DFT results

Within HSE06, SrSiV2O8 in P-3 is found to have a calculated smallest valence-to-conduction band gap at the same k-point of 4.540 eV and a direction-averaged hole mass m_h (harmonic mean) of 1.711 mₑ.
Within r2SCAN+D3(BJ), a free-standing 2D crystal of Sr2TeBr2 in R-3m (2 ML) is found to have a calculated smallest valence-to-conduction band gap at the same k-point of 3.788 eV.
The (110) face of ZnHfN2 in I-42d (film thickness 9.9 Å) was studied in HSE06, where its calculated smallest valence-to-conduction band gap at the same k-point equals 2.333 eV.
Within HISS, the (11-20) surface of CdZn3Se2Te2 in P3m1 (8.4 Å film) is found to have a calculated smallest valence-to-conduction band gap at the same k-point of 2.867 eV.
The (11-20) surface of SrIn2P2 in R-3m (4.1 Å film) was studied in PBEsol, where its calculated smallest valence-to-conduction band gap at the same k-point equals 1.103 eV.
The (110) surface of YScIn2N4 in P4mm (11.7 Å film) was studied in HSE12s, where its calculated smallest valence-to-conduction band gap at the same k-point equals 1.950 eV.
The (11-20) face of Pb3CdTe4 in R-3m (film thickness 6.7 Å) was studied in HSE06, where its calculated smallest valence-to-conduction band gap at the same k-point equals 0.960 eV.
The (100) face of CaB2C2 in I4/mcm (film thickness 5.3 Å) was studied in HSE06, where its calculated smallest valence-to-conduction band gap at the same k-point equals 2.728 eV.